Calculations on Mn2Pd6B [P4/mmm] with r2SCAN yield a reflectance at a wavelength of 450 nm of 58 %, a reflectance at a wavelength of 550 nm of 65 %, a reflectance at a wavelength of 633 nm of 65 % and a reflectance at a wavelength of 650 nm of 65 %.